Calculated properties

low-density amorphous structure of InGaZnO4 at 5.53 grams per cubic centimetre, O atom (bonded to 3 In and 1 Zn; 2.67 Å from the defect) at an O vacancy holding two H (charge +2; as one H on metal and a hydroxyl; the missing O was bonded to 3 In and 1 Ga; nearest metals Ga at 1.9 Å, In at 2.3 Å, In at 2.4 Å, In at 2.6 Å and In at 3.5 Å)
functional: HSE06 on r²SCAN geometries
remark: such values missed their lab check; a learned potential made the glass; includes a lasting rearrangement of the glass
¹⁷O quadrupole coupling C_Q (eQV_zz/h): 3.80 MHz

amorphous In-Ga-Zn oxide (In:Ga:Zn = 1:3:6), O atom (bonded to 4 Zn; 3.04 Å from the defect) at an O vacancy holding two H (charge +2; as one H on metal and a hydroxyl; the missing O was bonded to 1 In, 1 Ga and 2 Zn; nearest metals Ga at 1.9 Å, Zn at 2.0 Å, Zn at 2.2 Å, In at 3.1 Å and Ga at 3.5 Å)
functional: HSE06 on r²SCAN geometries
remark: such values missed their lab check; a learned potential made the glass
¹⁷O quadrupole coupling C_Q (eQV_zz/h): 1.73 MHz

amorphous In-Ga-Zn oxide (In:Ga:Zn = 2:1:1), O atom (of a hydroxyl; neighbours Zn at 1.97 Å (which has 4 O), Zn at 2.02 Å (4 O), In at 2.24 Å (6 O); H at 1.006 Å; 1.01 Å from the defect) at interstitial H (charge +1; as a hydroxyl; nearest metals Zn at 2.2 Å, Ga at 2.4 Å, Zn at 2.4 Å, In at 2.6 Å and In at 2.8 Å)
functional: DFT (r2SCAN)
remark: such values missed their lab check; a learned potential made the glass
¹⁷O quadrupole coupling C_Q (eQV_zz/h): -3.68 MHz
EFG asymmetry parameter η: 0.56

amorphous In-Ga-Zn oxide (In:Ga:Zn = 3:1:2), O atom (bonded to 3 In and 1 Ga; 3.29 Å from the defect) at an O vacancy holding two H (charge 0; as two H on metals; the missing O was bonded to 2 In, 1 Ga and 1 Zn; nearest metals In at 2.1 Å, In at 2.1 Å, Ga at 2.3 Å, Zn at 2.8 Å and Ga at 3.3 Å)
functional: DFT (r2SCAN)
remark: such values missed their lab check; a learned potential made the glass; includes a lasting rearrangement of the glass
¹⁷O quadrupole coupling C_Q (eQV_zz/h): -3.77 MHz
EFG asymmetry parameter η: 0.89

amorphous In-Zn oxide (In:Zn = 1:1), O atom (bonded to 4 In and 1 Zn at 2.00 to 2.62 Å), defect-free, quenched sample 3
functional: HSE06 on r²SCAN geometries
remark: such values missed their lab check; a learned potential made the glass
¹⁷O quadrupole coupling C_Q (eQV_zz/h): 3.55 MHz